Computed values

| compound | symmetry | case | functional | strain perpendicular to the (0001) plane [%] |
|---|---|---|---|---|
| MnSbO3 | R3m | -3% biaxial strain in the (0001) plane | DFT (PBEsol) | 2.273 |
| SnGeO4 | P-3m1 | -2% biaxial strain in the (0001) plane | rVV10 | 1.645 |
| GaAlBAs3 | P3m1 | +1.6% equibiaxial strain in (0001) | DFT (PBE) | -0.627 |
| Mo4S7Se | P3m1 | -1% biaxial strain in the (0001) plane | PBE+D3(BJ) | 0.357 |
| MoReSn2S8 | P3m1 | -2% biaxial strain in the (0001) plane | PBE+D3(BJ) | 0.664 |
| Li2NbBiO6 | R3 | -2% equibiaxial strain in (0001) | DFT (PBEsol) | 0.829 |
| Te3MoO12 | R-3 | +0.5% equibiaxial strain in (0001) | DFT (PBE) | -0.357 |
| ordered ScGa0.5Al0.5O3 | P-6m2 | -2.4% equibiaxial strain in (0001) | DFT (PBEsol) | 2.300 |